Task: estimate the rev-vdW-DF2 result for SiMe3(NHSiMe3) adsorbed on bare Pt(111) (molecularly adsorbed at 0.94 per nm²) (remark: the same calculation in r2SCAN+rVV10 missed its lab check; at best metastable, as a reacted form is lower in r2SCAN+rVV10).
Answer: binding energy to the surface (negative if bound) -0.90 eV

Q: What does HSE06-D3//r2SCAN+rVV10 give for SiBr4 on H-terminated Si0.5Ge0.5(100)-(2×1), with one H per dimer atom (molecularly adsorbed at 0.82 per nm²) (remark: not checked against measurements; one random arrangement of the alloy)?
A: The binding energy to the surface (negative if bound) is -0.62 eV.

Q: What does rev-vdW-DF2 give for Ir(111) with adsorbed C2H4 (remark: this method missed its lab check)?
A: The ΔE_ads (negative for stable adsorption) is -1.39 eV and the formation energy relative to CH4(g) and H2(g) is 0.97 eV.

Q: What does r2SCAN+rVV10 give for HCl adsorbed on amorphous Al2O3 with 7.2 F per nm² (molecularly adsorbed at 0.90 per nm²) (remark: not checked against measurements; one small patch, and a learned potential made the glass; the surface is metastable, as it has a lower form; a bond of the surface opens)?
A: The binding energy to the surface (negative if bound) is -0.68 eV.

Task: estimate the r2SCAN+rVV10 in VASP result for B2H6 on an initially clean (100) surface of MgO (molecularly adsorbed at 0.71 per nm²) (remark: not checked against measurements; at best metastable, as a reacted form is lower in r2SCAN+rVV10).
Answer: binding energy to the surface (negative if bound) -0.34 eV

Task: estimate the r2SCAN+rVV10 result for SiMe3F adsorbed on bare Ru(0001) (molecularly adsorbed at 0.99 per nm²) (remark: this method missed its lab check; at best metastable, as a reacted form is lower in r2SCAN+rVV10).
Answer: binding energy to the surface (negative if bound) -0.66 eV

Q: What does rev-vdW-DF2//r2SCAN+rVV10 give for the ZrCl4/Si(100) adsorption system, bare p(2×2) substrate with buckled dimers (molecularly adsorbed at 0.85 per nm²) (remark: the same calculation in r2SCAN+rVV10 missed its lab check; partly dissociated, with a bond stretched by over 18%; at best metastable, as a reacted form is lower in r2SCAN+rVV10)?
A: The binding energy to the surface (negative if bound) is -1.51 eV.

Task: estimate the rev-vdW-DF2//r2SCAN+rVV10 result for 3-hexyne adsorbed on hydroxylated monoclinic HfO2(-111), with 2.3 terminal OH and 2.3 bridging OH per nm² (coverage 0.76 per nm², intact) (remark: not checked against measurements).
Answer: binding energy to the surface (negative if bound) -0.76 eV

Task: estimate the RPA@PBEsol//r2SCAN+rVV10 result for the AlCl3/C54-TiSi2(001) adsorption system with a bare substrate (molecularly adsorbed at 0.64 per nm²) (remark: not checked against measurements; the thin slab distorts; counts from the monomer, though the vapour can be largely dimers; the surface is metastable, as it has a lower form; at best metastable, as a reacted form is lower in r2SCAN+rVV10; a bond of the surface opens).
Answer: binding energy to the surface (negative if bound) -2.45 eV

Task: estimate the RPBE-D3//r2SCAN+rVV10 result for SiH4 on AlN(10-10) with every top Al capped by one OH and every top N capped by one H (molecularly adsorbed at 1.08 per nm²) (remark: not checked against measurements; the surface is metastable, as it has a lower form).
Answer: binding energy to the surface (negative if bound) -0.28 eV

Q: What does ωB97M-V//r2SCAN+rVV10 give for 3-hexyne adsorbed on amorphous SiO2 with 4.1 F per nm² (coverage 0.69 per nm², intact) (remark: not checked against measurements; one small patch, and a learned potential made the glass; the surface is metastable, as it has a lower form)?
A: The binding energy to the surface (negative if bound) is -0.64 eV.

Task: estimate the r2SCAN+rVV10 result for atomic Cl adsorbed on fluorinated rutile TiO2(110), with 5.2 terminal F and 5.2 bridging F per nm² (adsorbate loading of 0.87 per nm²) (remark: not checked against measurements; a self-trapped state could be lower; the gap nearly closes, so it's sensitive to the cell and method; depends on the slab's thickness; the surface is metastable, as it has a lower form; a bond of the surface opens).
Answer: binding energy to the surface (negative if bound) -0.42 eV and adsorption energy E_ads, with ½ E(Cl2) as the adsorbate reference 0.89 eV

Task: estimate the r2SCAN+rVV10 result for CoCp2 adsorbed on TiN(111), with a full layer of O in the places of the next N (molecularly adsorbed at 1.08 per nm²) (remark: not checked against measurements; an idealized termination).
Answer: binding energy to the surface (negative if bound) -1.56 eV

Task: estimate the ωB97M-V//r2SCAN+rVV10 result for AsH3 adsorbed on a clean amorphous InGaZnO4 surface (molecularly adsorbed at 0.86 per nm²) (remark: not checked against measurements; one small patch, and a learned potential made the glass).
Answer: binding energy to the surface (negative if bound) -0.97 eV

Task: estimate the rev-vdW-DF2//r2SCAN+rVV10 result for CO adsorbed on Ge(100)-(2×1) with one OH and one H per dimer, all OH on the same side of the row (molecularly adsorbed at 0.78 per nm²) (remark: not checked against measurements; at best metastable, as a reacted form is lower in r2SCAN+rVV10).
Answer: binding energy to the surface (negative if bound) -0.20 eV

Q: What does r2SCAN+rVV10//rev-vdW-DF2 give for cyclo[CH2CH2CH2CH2CH2CH2] adsorbed on Rh(111) (remark: the same calculation in rev-vdW-DF2 missed its lab check; the slab's lower magnetic state isn't used)?
A: The ΔE_ads (negative for stable adsorption) is -0.93 eV and the formation energy relative to CH4(g) and H2(g) is 3.41 eV.